Computed values

Task: estimate the SevenNet-l3i5 (machine-learned potential) result for ZnTlN3O6 in R3.
Answer: formation energy from the elements -0.44 eV/atom

Q: What does PET-OMat-S+D3(BJ) (machine-learned potential) give for Ga3As2Sb in P31m?
A: The formation energy from the elements is -0.20 eV/atom.

Q: What does SCAN+rVV10 give for SrCu2O4 in I41/a?
A: The formation energy from the elements is -1.57 eV/atom.

Q: What does PET-OMAD-S+D3(BJ) (machine-learned potential) give for Zr3Pt2S7Se3 in P3m1?
A: The formation energy from the elements is -1.13 eV/atom.

Task: estimate the HSE06 result for Pb3GeO in Pm-3m (remark: doubtful: it includes the strain energy of another functional's geometry).
Answer: formation energy from the elements -0.08 eV/atom

Q: What does vdW-DF2 give for W4SO7 in R3?
A: The formation energy from the elements is -1.68 eV/atom.

Q: What does HSE06 give for Sc5HfN6 in C2/m (remark: doubtful: it includes the strain energy of another functional's geometry)?
A: The formation energy from the elements is -2.14 eV/atom.

Task: estimate the HSE06 result for CaAgSn2 in P4/nmm.
Answer: formation energy from the elements -0.29 eV/atom

Q: What does PBEsol give for Ta3WO6 in R3?
A: The formation energy from the elements is -2.04 eV/atom.

Task: estimate the vdW-DF-cx result for C4H9Cl2F3O3PTeSb in P21/c (remark: doubtful: it includes the strain energy of another functional's geometry).
Answer: formation energy from the elements -0.64 eV/atom

Task: estimate the PBEsol result for Cs3AgGe4 in Pmmn.
Answer: formation energy from the elements -0.23 eV/atom

Task: estimate the rVV10 result for Hf2WS5Te in P3m1.
Answer: formation energy from the elements -1.10 eV/atom

Q: What does LDA give for MnCdAl2 in I4/mmm?
A: The formation energy from the elements is 0.03 eV/atom.

Task: estimate the HSE06 result for PbNb6S16 in Amm2 (remark: doubtful: it includes the strain energy of another functional's geometry).
Answer: formation energy from the elements -0.69 eV/atom

Q: What does HSE06 give for Ti6Al2PN in C2/m?
A: The formation energy from the elements is -0.85 eV/atom.

Task: estimate the vdW-DF2 result for Sc5Fe4Ga in P4/mmm.
Answer: formation energy from the elements -0.26 eV/atom

Q: What does PBEsol give for Sc3AsOS2 in C2/m?
A: The formation energy from the elements is -2.05 eV/atom.

Task: estimate the PBEsol result for La2TiN2S2 in I4/mmm.
Answer: formation energy from the elements -1.99 eV/atom

Task: estimate the PBEsol result for Sr3Lu4O9 in R3.
Answer: formation energy from the elements -3.31 eV/atom

Task: estimate the PET-MAD-S 1.6 (machine-learned potential) result for Mg3AlB8 in P6/mmm.
Answer: formation energy from the elements -0.20 eV/atom

Task: estimate the SOGGA result for Lu2ScO2 in I4/mmm.
Answer: formation energy from the elements -2.09 eV/atom

Q: What does WC give for AlAs in Cmcm?
A: The formation energy from the elements is -0.24 eV/atom.
Experiment gives AlAs (zincblende, F-43m) a formation enthalpy of -116.3 kJ/mol (300 K).

Q: What does HSE06 give for TiNi5 in Cmmm (remark: doubtful: it includes the strain energy of another functional's geometry)?
A: The formation energy from the elements is -0.17 eV/atom.

Task: estimate the RPA@PBEsol result for Mn7Fe in Fm-3m (remark: doubtful: it includes the strain energy of another functional's geometry).
Answer: formation energy from the elements 0.08 eV/atom

Task: estimate the vdW-DF3-opt1 result for Ta2Re2S7Te in P3m1.
Answer: formation energy from the elements -0.76 eV/atom

Q: What does optB88-vdW give for YSc4AlN6 in P3m1 (remark: doubtful: it includes the strain energy of another functional's geometry)?
A: The formation energy from the elements is -2.22 eV/atom.

Task: estimate the r2SCAN+D3(BJ) result for AgSeO2F in P21/m (remark: doubtful: it includes the strain energy of another functional's geometry).
Answer: formation energy from the elements -0.86 eV/atom

Task: estimate the MACE-MPA-0 (machine-learned potential) result for Sr2Sc2O5 in C2/m.
Answer: formation energy from the elements -3.29 eV/atom

Q: What does PET-OMat-S (machine-learned potential) give for VNi5 in C2/m?
A: The formation energy from the elements is -0.17 eV/atom.

Q: What does PBEsol give for A15 V3Ge?
A: The formation energy from the elements is -0.39 eV/atom.
In experiments on it, the formation enthalpy is -141.2 kJ/mol (cubic, 298 K).

Task: estimate the vdW-DF-cx result for LaAgZn2Si in Imm2 (remark: doubtful: it includes the strain energy of another functional's geometry).
Answer: formation energy from the elements -0.42 eV/atom

Q: What does HSE06 give for Sc2CdGa2 in P4/mbm (remark: doubtful: it relaxed to a cell whose proportions differ from the given one's by over 8%)?
A: The formation energy from the elements is -0.57 eV/atom.